## C dangling bond (backed by three Si, a C adatom over a second-layer C) with added H near the interface of SiO2 on the polar faces of 4H-SiC, 0.4 Å into the amorphous SiO2 from interface 1, the Si face, (0001), of 4H-SiC against SiO2
DFT-HSE06 results
remark: one site in one model; a lower structure may be missing; the defect moves or rebonds away from this site; this method missed its lab check
binding energy (positive if bound) relative to interstitial H 7.0 Å into the 4H-SiC (Fermi level at the VBM of 4H-SiC): 1.54 eV